Calculated properties

| Compound | System | Method | Remark | Result |
|---|---|---|---|---|
| one titanium atom on a free-standing graphene sheet with a double-vacancy defect | - | r2SCAN+rVV10 | this method missed its lab check | −ΔE_ads at the most stable site, relative to the free atom 7.18 eV; energy at the top of the pass-through barrier, relative to the atom far from the sheet -5.93 eV; lowest-energy-site energy with respect to bulk titanium -2.31 eV; energy at the through-sheet saddle point with respect to bulk titanium -1.05 eV; most favourable site energy, adatom on the perfect sheet taken as zero -5.68 eV; relative energy of the pass-through transition state (zero: adatom on pristine sheet) -4.43 eV |
| amorphous SiN:H containing 20 at.% hydrogen (modeled as Si₄₄N₆₂H₂₆) | one HF molecule, at rest in the lowest-energy site of one cell, centered 2.12 Å from the nearest atom of the pristine glass, shortest contact H–N 1.61 Å | r2SCAN+rVV10 | the glass is a bond-switching model; for the intact gas, which may also react with the glass | net molecular charge (Bader) -0.09 e; bond distance within the molecule 0.992 Å; max. glass-atom displacement 0.31 Å; glass strain energy 0.12 eV |
| 2×1-reconstructed clean Ge(001) | reaction Ge2H6(g) → Ge2H5* + H* (dissociative adsorption) at neighbouring atoms of two dimers in one row (bare Ge and bare Ge), in-plane supercell area 2.56 nm² | rev-vdW-DF2//r2SCAN+rVV10 | r2SCAN+rVV10 missed its lab check on barriers | activation barrier relative to the adsorbed state 0.50 eV; transition-state energy relative to the separated reactants 0.00 eV; reverse reaction barrier 1.32 eV; overall energy barrier (largest rise from any state to a later one) 0.50 eV |
| Ru(0001) with 6.0 Cl/nm² on the terrace | etch step *RuO2Cl + *Cl → RuO2Cl2(g) (the Ru is an adatom, and takes Cl from the terrace), 1.01 nm² slab cell | r2SCAN+rVV10 | not checked against measurements; the saddle may be that of another motion | energy barrier 0.07 eV; barrier for the reverse step, starting from the adsorbed products 0.17 eV; overall activation energy with desorption included, taken as the largest climb from any state to a later one 4.83 eV |
| the reaction SiCl2CH2CHCH2* → CH2CHCH2* + SiCl2* on Si-terminated CoSi2(111) | - | rev-vdW-DF2 | this method missed its lab check | reaction barrier measured from the adsorbed reactant 0.61 eV |
| Si(100)-(2×1), with one Cl on each dimer atom | Mo(CO)6 adsorbed, 1.18 nm² cell | rev-vdW-DF2//r2SCAN+rVV10 | not checked against measurements | adsorption energy for molecular (undissociated) adsorption, negative if favorable -0.27 eV |
| one additional In atom in an amorphous SiO₂ network carrying one OH group per six Si atoms | charge q = +3, EF − E_VBM = Eg/2, mean of the per-cell minimum-energy sites | HSE06 on r2SCAN geometries | not checked against measurements; the glass is a bond-switching model; the glass settled further in some cells | formation energy with μ_In set to the energy of an isolated In atom 2.90 eV |
| noncentrosymmetric orthorhombic Pca2₁ polymorph of ZrO₂ | coherently strained (101) film, +3% biaxial, single ferroelectric domain, 1-axis long, 3-axis parallel to the fluorite-referenced polarization | r2SCAN | not checked against measurements | stiffness coefficient C44 68 GPa; stiffness coefficient C55 -31 GPa; stiffness coefficient C66 78 GPa |